Simulation summary

copper zirconium tungsten oxide (CuZrWO$_{6}$) (P4$_{2}$nm), (110) biaxial strain, ε = +2% | GGA-PBEsol | maximum spin magnetic moment on a single atom 0.668 μ_B | direction-averaged in-plane stress σ$_{ip}$ (positive for tension) 5.725 GPa
1T-CrSe$_{2}$ | HSE | maximum spin magnetic moment on a single atom 2.932 μ_B
manganese selenide (MnSe) (P6$_{3}$/mmc) | HSE | maximum spin magnetic moment on a single atom 4.351 μ_B
barium strontium chromium oxide (Ba$_{3}$SrCrO$_{6}$) (C2/c) | r²SCAN | maximum spin magnetic moment on a single atom 2.050 μ_B
zirconium vanadium sulfide (ZrVS$_{4}$) (P$\bar{6}$m2) | PBE+D3(BJ) | maximum spin magnetic moment on a single atom 0.800 μ_B
rhombohedral Cr2S3 (R-3) | r²SCAN (remark: not the ground state) | maximum spin magnetic moment on a single atom 3.106 μ_B; vs observed: ordered moment 1.36 μB (β, for Cr, 4.2 K, Cr II site)
BiFeO3 (R3c) | HSE (remark: not the ground state) | maximum spin magnetic moment on a single atom 4.255 μ_B; vs observed: ordered moment 3.7 μB (perovskite, for Fe, neutron diffraction)
rubidium yttrium chromium oxide (RbYCr$_{2}$O$_{6}$) (P4/mmm) | HSE | maximum spin magnetic moment on a single atom 1.814 μ_B